trigonal MgInAlF6 (space group P312) (calculated at 300 K) was studied in r²SCAN, where its κ_L,a equals 1.9 W/mK, its b-axis lattice thermal conductivity equals 1.9 W/mK and its lattice thermal conductivity along [001] equals 0.44 W/mK.